HSE06, on the structure from r2SCAN+U, of the electrons alone, at long wavelengths predicts that βI-Li2CoSiO4 has a birefringence of 0.038 and an optical index n of 1.693.